Calculated properties

- a free-standing (001) film of 8 cation layers cut from monoclinic (P21/c) HfO2, with 2 H2O taken up on each face per 26 Å² cell: r2SCAN+rVV10 (remark: not checked against measurements) average Bader charge on the cations of cation plane 1, counting inwards from the surface (mean of the two sides) 2.65 e, average Bader charge on the cations of cation plane 2, counting inwards from the surface (mean of the two sides) 2.65 e, average Bader charge on the cations of cation plane 3, counting inwards from the surface (mean of the two sides) 2.65 e, average Bader charge on the cations of cation plane 4, counting inwards from the surface (mean of the two sides) 2.65 e